Calculated properties

extra O atom at an interstitial site near the amorphous Al$_{2}$O$_{3}$/amorphous SiO$_{2}$ interface, 3.4 Å into the amorphous Al2O3 from interface 1, bonded to 1 O + 1 Si at charge +1, bonded to 2 Si at charge -2
functional: TASK
remark: one site in one model; includes a wider rearrangement of the stack; the defect moves or rebonds away from this site; not converged with the cell's size; an unsure charge correction; its depth differs with its charge; the same calculation in HSE06 missed its lab check
effective correlation energy U (negative for negative-U behavior), charge state -1: -3.43 eV

near-interface H interstitial at Al$_{2}$O$_{3}$ on In$_{0.5}$Ga$_{0.5}$As(110), 0.2 Å into the amorphous Al2O3 from interface 2, the lower (110) face of In0.5Ga0.5As against Al2O3, bonded to 1 As at charge +1, bonded to 1 Al + 1 Ga at charge -1
functional: TASK
remark: one site in one model; includes a wider rearrangement of the stack; the H stays a proton, with its electrons on the stack's own atoms; the same calculation in HSE06 missed its lab check
effective correlation energy U (negative for negative-U behavior), charge state 0: -1.42 eV

Ga vacancy near the interface of SiO$_{2}$ on the polar faces of GaN, 5.9 Å into the GaN from interface 1, the Ga face, (0001), of GaN against SiO2, at a site bonded to 4 N
functional: HSE06
remark: one site in one model; a broken-symmetry spin state; this method missed its lab check
effective correlation energy U (negative for negative-U behavior), charge state 0: 0.57 eV

H interstitial near the interfaces of a Hf$_{0.5}$Zr$_{0.5}$O$_{2}$/SiO$_{2}$/Si(001) gate stack, 3.1 Å into the amorphous Hf0.5Zr0.5O2 from interface 2, the first interface of SiO2 with Hf0.5Zr0.5O2, bonded to 1 O at charge +1, bonded to 2 Hf + 1 Zr at charge -1
functional: HISS
remark: one site in one model; the H stays a proton, with its electrons on the stack's own atoms; the same calculation in HSE06 missed its lab check
effective correlation energy U (negative for negative-U behavior), charge state 0: -0.77 eV

gallium on the arsenic site near the HfO$_{2}$/GaAs(110) interface, 7.3 Å into the GaAs from interface 1, the upper (110) face of GaAs against HfO2, at a site bonded to 4 Ga
functional: HSE06
remark: one site in one model; this method missed its lab check
effective correlation energy U (negative for negative-U behavior), charge state +1: 0.36 eV
effective correlation energy U (negative for negative-U behavior), charge state 0: 0.38 eV
effective correlation energy U (negative for negative-U behavior), charge state -1: 0.30 eV

near-interfacial V_O in an amorphous La$_{2}$O$_{3}$/HfO$_{2}$ bilayer, both layers amorphous, 2.3 Å into the amorphous La2O3 from interface 1, at a site bonded to 4 La
functional: r²SCAN
remark: one site in one model; a lower electronic state wasn't relaxed; includes a wider rearrangement of the stack; a lower structure may be missing; the same calculation in HSE06 missed its lab check
effective correlation energy U (negative for negative-U behavior), charge state +1: -0.04 eV

Ge-on-Hf substitutional defect near the amorphous HfO$_{2}$/amorphous SiO$_{2}$ heterointerface, 0.1 Å into the amorphous HfO2 from interface 2, at a site bonded to 7 O
functional: TASK
remark: one site in one model; not converged with the cell's size; the same calculation in HSE06 missed its lab check
effective correlation energy U (negative for negative-U behavior), charge state 0: 3.87 eV

nitrogen on the oxygen site near the Al$_{2}$O$_{3}$/Al$_{0.25}$Ga$_{0.75}$N(0001) interface, 1.7 Å into the amorphous Al2O3 from interface 2, the N face, (000-1), of Al0.25Ga0.75N against Al2O3, at a site bonded to 3 Al
functional: HSE06
remark: one site in one model; the defect moves or rebonds away from this site; this method missed its lab check
effective correlation energy U (negative for negative-U behavior), charge state 0: 0.90 eV

O vacancy in the interfacial region of orthorhombic Hf$_{0.5}$Zr$_{0.5}$O$_{2}$(100) on amorphous Al$_{2}$O$_{3}$, 4.6 Å into the orthorhombic Hf0.5Zr0.5O2 from interface 2, at a site bonded to 1 Hf + 2 Zr
functional: r²SCAN
remark: one site in one model; the same calculation in HSE06 missed its lab check
effective correlation energy U (negative for negative-U behavior), charge state +1: 0.56 eV
effective correlation energy U (negative for negative-U behavior), charge state 0: 1.00 eV
effective correlation energy U (negative for negative-U behavior), charge state -1: -0.07 eV

Sb on Si's site near the interface of SiO2 on Si0.75Ge0.25(001) strained to Si, 1.7 Å into the amorphous SiO2 from interface 1, at a site bonded to 4 O
functional: r²SCAN
remark: one site in one model; includes a wider rearrangement of the stack; the same calculation in HSE06 missed its lab check
effective correlation energy U (negative for negative-U behavior), charge state 0: 0.63 eV

a Ge vacancy near the interface of GeO2 on Ge(001), 3.5 Å into the Ge from interface 1, at a site bonded to 4 Ge
functional: HSE06
remark: one site in one model; not converged with the cell's size; this method missed its lab check
effective correlation energy U (negative for negative-U behavior), charge state -3: 0.23 eV

extra H atom at an interstitial site near the amorphous ZrO$_{2}$/amorphous Al$_{2}$O$_{3}$ interface, 4.7 Å into the amorphous Al2O3 from interface 2, bonded to 1 O at charge +1, bonded to 2 Al at charge -1
functional: HISS
remark: one site in one model; its depth differs with its charge; the same calculation in HSE06 missed its lab check
effective correlation energy U (negative for negative-U behavior), charge state 0: -3.40 eV

O vacancy near the interface of a-Al$_{2}$O$_{3}$ on ML WSe$_{2}$, 4.9 Å into the amorphous Al2O3 from interface 2, at a site bonded to 3 Al
functional: HSE06+D3(BJ)
remark: one site in one model; not converged with the cell's size; a lower structure may be missing; this method missed its lab check
effective correlation energy U (negative for negative-U behavior), charge state +1: -1.34 eV

near-interfacial V_O in an amorphous ZrO$_{2}$/SiO$_{2}$ bilayer, both layers amorphous, 4.1 Å into the amorphous SiO2 from interface 2, at a site bonded to 2 Si
functional: r²SCAN
remark: one site in one model; not converged with the cell's size; the same calculation in HSE06 missed its lab check
effective correlation energy U (negative for negative-U behavior), charge state +1: -1.61 eV

Ga vacancy near the interface of SiO$_{2}$ on the polar faces of Al$_{0.25}$Ga$_{0.75}$N, 5.8 Å into the Al0.25Ga0.75N from interface 1, the metal face, (0001), of Al0.25Ga0.75N against SiO2, at a site bonded to 4 N
functional: HISS
remark: one site in one model; not converged with the cell's size; an unsure charge correction; the same calculation in HSE06 missed its lab check
effective correlation energy U (negative for negative-U behavior), charge state -2: 0.47 eV

N on Si's site near the interface of pseudomorphic Si0.75Ge0.25 on Si(001), 3.1 Å into the Si0.75Ge0.25 from interface 1, at a site bonded to 4 Si
functional: HISS
remark: one site in one model; the same calculation in HSE06 missed its lab check
effective correlation energy U (negative for negative-U behavior), charge state 0: 0.77 eV